DFT results

| Crystal | System | Theory | Remark | Quadrupole coupling C_Q of ¹¹⁵In [MHz] | Field-gradient asymmetry η |
|---|---|---|---|---|---|
| amorphous In-Zn-O with In:Zn = 5:1 | In atom (bonded to 5 O; to 6 O without the defect; 2.44 Å from the defect) at an O vacancy (charge +2; the missing O was bonded to 3 In; nearest metals In at 2.2 Å, In at 2.4 Å, In at 2.7 Å, Zn at 2.9 Å and In at 3.4 Å) | r2SCAN | such values missed their lab check, which had only other elements; a learned potential made the glass | -299 | 0.68 |